First-principles data

According to HSE06 ΔSCF on r²SCAN geometries, an In atom (neighbours O at 2.06, 2.10, 2.20 and 2.28 Å; H at 1.80 Å; nearest metal Zn at 2.97 Å; 1.8 Å from the defect) at an O vacancy holding one H (charge +1; as H on metal; the missing O was bonded to 2 In and 2 Zn; nearest metals Zn at 2.0 Å, In at 2.3 Å, Zn at 2.4 Å, In at 2.5 Å and Zn at 2.9 Å) in amorphous 5:1:6 indium-gallium-zinc oxide (remark: not checked against measurements; a learned potential made the glass; without the cell's charged background, about 0.2 eV higher per unit of positive charge) has a core-level In 3d binding-energy shift (relative to its element's mean in the defect-free film) of 0.11 eV.